Calculated properties

Task: estimate the r2SCAN result for copper impurity at the CSL Σ5 (310)[001] symmetric tilt boundary in fcc aluminum (solute in place of a boundary-plane Al atom, 1 per 1.01 nm²) (remark: this method missed its lab check).
Answer: segregation energy relative to a substitutional site in bulk Al (negative = favorable segregation) -0.33 eV